An O atom (neighbours Ga at 1.83 Å (which has 4 O), In at 2.14 Å (4 O), In at 2.17 Å (6 O); 2.18 Å from the defect) at an O vacancy (charge +2; the missing O was bonded to 1 In and 2 Ga; nearest metals Ga at 2.3 Å, Ga at 2.3 Å, Ga at 2.6 Å, Ga at 2.8 Å and In at 3.1 Å) in In-Ga-O in the amorphous phase (In:Ga at. ratio 1:1) (1 eV broadening, energy scale calibrated to ZnO's measured peak) was studied in r2SCAN with half a core hole (remark: not checked against measurements; a learned potential made the glass), where its O K-edge absorption cross section at the 1st of 5 peaks equals 1.00 Mb, its maximum cross-section σ_max of O K-edge absorption peak 2 of 5 equals 0.98 Mb, its oxygen K-edge X-ray absorption cross section at peak 3 of 5 equals 1.01 Mb, its σ_peak (O K-edge, peak 4 of 5) equals 0.78 Mb and its σ_peak (O K-edge, peak 5 of 5) equals 0.47 Mb.